First-principles data

scission of the Si-N bond of Si(NHSiH$_3$)(OH)$_2$-NHSiH$_3$ (a Si3N4 model cluster) by HF$_2$⁻ in aqueous solution, 3 extra explicit H2O, [etchant] = 1 M, associative pathway by ωB97M-V/C-PCM//B3LYP-D4 (remark: this method missed its lab check) -> Gibbs energy of the first transition state relative to the separated reactants (Si-F forms, 25 °C) 56.6 kJ/mol, Gibbs energy of the first intermediate relative to the separated reactants (adduct, 25 °C) 25.8 kJ/mol, Gibbs energy of the second transition state relative to the separated reactants (2 H transfers, 25 °C) 61.8 kJ/mol, Gibbs energy of the second intermediate relative to the separated reactants (adduct, 25 °C) 12.8 kJ/mol, Gibbs energy of the third intermediate relative to the separated reactants (adduct, 25 °C) 11.7 kJ/mol
InAlP2 (P-4m2) with C on 6.25% of the P sites (1.4×10²¹ cm⁻³), ordered alloy, periodic array of neutral dopants, at the undoped r2SCAN lattice, no spin-orbit coupling by HSE06 on r2SCAN geometries (remark: this method missed its lab check) -> optical effective mass (undoped host with as many holes in rigid bands) 0.667 m_e, unscreened plasma energy (undoped host with as many holes in rigid bands) 1.68 eV
Ag (metallic silver) [Fm$\bar{3}$m, no. 225], vanadium replacing silver at the pure edge (1/2)⟨110⟩ dislocation, b = 1/2⟨110⟩, line direction ⟨112⟩, slip plane (111), defect spacing of 9.9 Å along the line by RPBE on PBEsol geometries (remark: the same calculation in r2SCAN missed its lab check; only the best place tried, as it's hardly bound or is repelled) -> binding energy to the dislocation (positive if they attract) -0.03 eV
α-cristobalite SiO$_2$(101) with a single-silanol surface concentration of 4.9 × 10¹⁴ cm⁻², reaction O-H* + GeH4 → O-GeH3* + H2 (first ligand exchange), in-plane supercell area of 1.63 nm² by RPBE//r2SCAN+rVV10 (remark: not checked against measurements) -> adsorption energy before reaction (negative if bound) 0.11 eV, reaction energy (from the separated reactants to the separated products) 0.06 eV, reaction energy (from the separated reactants to the adsorbed products, before desorption) 0.11 eV, desorption energy of the gaseous product -0.05 eV
In-Zn-O in the amorphous phase (In:Zn at. ratio 1:1), O atom (bonded to 2 In and 1 Zn; to 3 In and 1 Zn without the defect; 2.12 Å from the defect) at interstitial H (charge +1; as a hydroxyl; nearest metals In at 2.6 Å, In at 2.6 Å, In at 2.8 Å, Zn at 2.9 Å and Zn at 3.1 Å) by r2SCAN meta-GGA (remark: not checked against measurements; a learned potential made the glass; without the cell's charged background, about 0.2 eV higher per unit of positive charge; with the core hole its sign may differ) -> initial-state O 1s binding-energy shift (relative to its element's mean in the defect-free film) -0.35 eV, initial-state O 1s binding-energy shift (relative to the same atom without the defect) -0.26 eV
O vacancy filled by one H in amorphous In-Si-Zn oxide, In:Si:Zn atomic ratio 3:1:2, Si-bound H in charge state +1, bond length 1.49 Å, min. H···O separation 2.49 Å by r2SCAN meta-GGA (remark: a learned potential made the glass; this method's wavenumbers just missed their lab check) -> highest harmonic wavenumber of H 2110 cm-1, Bader charge of H -0.73 e
GaN (gallium mononitride), $\mathrm{P_{N}}$–$\mathrm{N_{i}}$ center, charge 0, spin 1/2, about Cs symmetry, nucleus: Ga with 3 N at 1.92 to 1.97 Å and 1 P at 2.18 Å, 2.18 Å from the atom with the most spin by PBEsol on HSE06 geometries -> quadrupole coupling eQVzz/h of ⁶⁹Ga 16.7 MHz, net spin on the atom (in its Voronoi cell) 0.017 electrons
In-Ga-O in the amorphous phase (In:Ga at. ratio 1:5), Ga atom (neighbours O at 1.89, 1.92, 1.97, 1.99 and 2.25 Å; nearest metal Ga at 2.76 Å; 1.4 Å from the defect) at an O vacancy with one H 3.3 Å away (charge 0; as H on metal; the missing O was bonded to 3 Ga; the metals nearest to the vacant site are Ga at 1.4 Å, Ga at 1.8 Å, Ga at 2.2 Å, Ga at 3.2 Å and Ga at 3.6 Å) by LAK on r2SCAN geometries (remark: a learned potential made the glass; this form is never the stable one in HSE06) -> net s spin on the atom (in its PAW sphere) 0.021 electrons, net p spin on the atom (in its PAW sphere) 0.034 electrons, net d spin on the atom (in its PAW sphere) 0.017 electrons